r2SCAN ΔSCF on HSE06 geometries run on As-terminated GaAs(001)/Al2O3 heterostructure, As atom (bonded to 1 As at 2.48 Å, 2 Ga at 2.49 to 2.52 Å and 1 Al at 2.77 Å; 0.0 Å from the defect's centre; 1.0 Å into the GaAs from the interface) at an As dangling bond (backed by two Ga and one Al) (charge +1; 1.0 Å into the GaAs from the interface) in a stack (remark: atoms' shifts narrowly missed their lab check; one small model of the interface) finished: core-level As 3d binding-energy shift (relative to the mean line inside the GaAs without the defect) = 0.41 eV
HSE06 ΔSCF on r2SCAN geometries run on zinc blende GaAs, V_As–N_As, charge +3, atom: As with 4 Ga at 2.45 to 2.51 Å, 3.9 Å from the defect (remark: such values missed their lab check; one k-point can split like atoms by about 0.3 eV) finished: core-level As 3d binding-energy shift (relative to the perfect crystal) = 0.80 eV
PBEsol ΔSCF on r2SCAN geometries run on zinc-blende AlAs (F-43m), C on As's site next to a vacancy of As, charge +2, atom: As with 4 Al at 2.39 to 2.50 Å, 4.1 Å from the defect (remark: such values missed their lab check; one k-point can split like atoms by about 0.3 eV) finished: core-level As 3d binding-energy shift (relative to the perfect crystal) = 0.72 eV
PBEsol ΔSCF on r2SCAN geometries run on wurtzite GaN, Be_i–As_N, charge +2, atom: As with 4 Ga at 2.26 to 2.28 Å and 1 Be at 2.90 Å, part of the defect (remark: such values missed their lab check) finished: core-level As 3d binding-energy shift (relative to As on Ga's site at charge +2) = -3.88 eV
HSE06 ΔSCF on r2SCAN geometries run on zinc blende BAs, H_i–As_B, charge +1, atom: As with 3 B at 2.04 to 2.06 Å and 1 As at 2.35 Å, bonded to the defect's own As (remark: such values missed their lab check; one k-point can split like atoms by about 0.3 eV) finished: core-level As 3d binding-energy shift (relative to the perfect crystal) = 0.82 eV
r2SCAN ΔSCF run on zinc blende CdTe, H_i–As_Te, charge 0, atom: As with 1 H at 1.54 Å and 3 Cd at 2.62 Å, part of the defect (remark: such values missed their lab check) finished: core-level As 3d binding-energy shift (relative to As on Te's site at charge -1) = 1.10 eV, initial-state part of the As 3d shift (relative to As on Te's site at charge -1) = 0.84 eV, final-state (screening) part of the As 3d shift (relative to As on Te's site at charge -1) = 0.26 eV